DFT results

Ca₃Ga₃Si₂(021) surface (No. 63) | r2SCAN meta-GGA | work function φ: 3.14 eV
La4Pt3Te (P63/mmc), (10-12) surface | r²SCAN+rVV10 | work function φ: 3.24 eV
ordered TiGe₀.₇₅Si₀.₂₅(100) surface (No. 11) | DFT (PBEsol) | work function φ: 4.09 eV
Sc₅TeSe₅(101) surface (No. 12) | r2SCAN meta-GGA | work function φ: 3.43 eV
C40 TaSi2 (P6222), (10-10) surface | r2SCAN meta-GGA | work function φ: 4.02 eV [measured: TaSi2 (P6222): work function 4.71 eV (298 K)]
Mo3Te4 (R-3), (11-23) surface | RPBE | work function φ: 4.92 eV
LaPdSb₂(201) surface (No. 129) | r²SCAN+rVV10 | work function φ: 4.14 eV
B2 IrAl (Pm-3m), (110) surface | r2SCAN meta-GGA | work function φ: 5.10 eV